[HSE06 on r²SCAN geometries] Si3Ge in the P-4m2 structure with 12.5% Sb occupancy of the Ge sublattice (1.5×10²¹ cm⁻³), ordered alloy, neutral dopants in a periodic supercell, undoped r2SCAN lattice parameters, without SOC (remark: not checked against measurements): zone-folding-corrected Fermi velocity ratio vF(doped)/vF(undoped band) = 1.03, Fermi-surface spectral weight of the unfolded band = 98 %, Sb-projected weight of the band at EF = 9.4 %, band weight on replaced host atom (undoped, at FS) = 4.4 %